First-principles data

With ωB97M-V without VV10//ωB97X-D3(BJ), we obtain for gaseous ClF5 (name: chlorine pentafluoride) (remark: not checked against measurements) an isotropic static electronic polarizability of 5.30 Å³.
Calculations on V_O in amorphous In-Ga-Zn-O (In:Ga:Zn = 1:3:6 at. ratio) (S5 (154-atom structural model)) with HSE06 (relaxed in HSE06) (remark: a learned potential made the glass; not checked against measurements) yield a percolation barrier for migration, referenced to the deepest site, charge +2 of 1.54 eV.